Computed values

At the DFT-r2SCAN level, a V_In⁰ center (next to 3 N and 1 P) in In₄Al₂N₃P₃ in Cm (36-atom host supercell) shows a mean outward shift of the defect site's first shell of neighbours of 0.274 Å and a largest shift of a host atom of 0.493 Å.

According to r2SCAN+SOC, LaY₂ScIn₄ in R-3m (remark: doubtful: it includes the strain energy of another functional's geometry) has a formation energy of -0.57 eV per atom.

At the PET-OMat-S (machine-learned potential) level, the (010) facet of MgCd₂Se₃ in Imm2 (6.4 Å thick film) shows a surface energy of 0.31 J/m².

At the DFT-r2SCAN level, Cu₂B₂S₃Se in C2 shows a lattice constant a of 10.44 Å, a lattice constant b of 5.014 Å and a lattice constant c of 5.117 Å.

At the DFT-PBEsol level, the (100) facet of ZrNiSi in Imm2 (5.9 Å thick film) shows a work function of 4.23 eV.

According to DFT-r2SCAN, Cu₈Sn₃ in C2/m has a formation energy of 0.10 eV per atom.

According to MS2, Al₅As₂Sb₃ in Cm has a calculated smallest direct gap of 1.719 eV.

At the DFT-r2SCAN level, Al substituting for Zn in MnZnSnSe4 in Imma (1 in 4) shows a density of states within about 0.4 eV of the Fermi level of 0.213 states/eV per atom, a spin polarisation near the Fermi level of 24.31 %, a net spin moment of the cell of 19.3 μB and a largest spin moment on one atom of 4.467 μB.

At the DFT-r2SCAN level, NbFePd14 in P4/mmm shows a density of states within about 0.4 eV of the Fermi level of 0.919 states/eV per atom, a spin polarisation near the Fermi level of -13.02 % and a largest spin moment on one atom of 3.609 μB.

At the r2SCAN+SOC level, the (100) facet of BaGa₃Al in I4mm (9.1 Å thick film) shows a work function of 3.52 eV.

At the BEEF-vdW level, an In_Ga center (4-fold site) in Ca₂Ag₄ZnGa₃ in C222 (1/9 substitution) shows a density of states within about 0.4 eV of the Fermi level of 0.474 states/eV per atom.

At the r2SCAN+rVV10 level, the (010) surface of ZrTi2GeO8 in Cmm2 (9.9 Å film) shows a surface energy of 1.25 J/m².

At the DFT-PBEsol level, the (010) facet of Sr₂N₂Cl in C2/c (8.1 Å thick film) shows an electron affinity of 1.59 eV.

According to DFT-r2SCAN, TaMn₃Cr₂ in Cmmm (remark: doubtful) has a volume of 14.5 Å³ per atom.

At the DFT-HSE06 level, Cd₆SO₅ in R3 shows a density of 6.145 g/cm³, a mean distance to the nearest neighbour of 2.233 Å, a lattice constant a of 6.462 Å, a lattice constant c of 17.63 Å, a mean distance from O to its 4 nearest neighbours of 2.221 Å and a mean distance from S to its 4 nearest neighbours of 2.501 Å.

According to DFT-HSE06, the (100) surface of ZrIr2In in I4/mmm (6.4 Å film) (remark: doubtful: it includes the strain energy of another functional's geometry) has a surface energy of 2.22 J/m².

According to AM05, a V_Zn⁰ center (site 4 of 4) in Mg₂Zn₄S₃Se₃ in Cm (24-atom cell, chemical potentials of the pure elements) (remark: doubtful: it includes the strain energy of another functional's geometry) has a formation energy of 3.51 eV.

At the DFT-PBEsol level, Bi3SbO6 in Pc shows a volume of 15.9 Å³ per atom.

According to r2SCAN+rVV10, the (110) facet of NbPd₃Zn₂ in P4/mmm (4.0 Å thick film) has a surface energy of 2.07 J/m².

According to LAK, a Zn_Si center in NaAlSi in P4/nmm (1/8 substitution) (remark: doubtful: it includes the strain energy of another functional's geometry) has a substitution energy of 1.04 eV.

At the WC level, the (11-20) facet of Mn₂AuC in R-3m (7.2 Å thick film) shows a density of states within about 0.2 eV of the Fermi level of 0.598 states/eV per atom, a spin polarisation near the Fermi level of -34.10 % and a largest spin moment on one atom of 3.085 μB.

At the rMS-RPBEl level, ZrTaSeTe₃ in P3m1 shows a density of states within about 0.4 eV of the Fermi level of 0.425 states/eV per atom.

At the DFT-PBEsol level, C15b MgPrNi₄ shows a density of states within about 0.4 eV of the Fermi level of 1.766 states/eV per atom, a spin polarisation near the Fermi level of 68.36 % and a largest spin moment on one atom of 1.659 μB.

At the HSE12 level, the (101) facet of Sr₂SbBr in I4₁/amd (11.6 Å thick film) (remark: doubtful: it includes the strain energy of another functional's geometry) shows a surface energy of 0.37 J/m².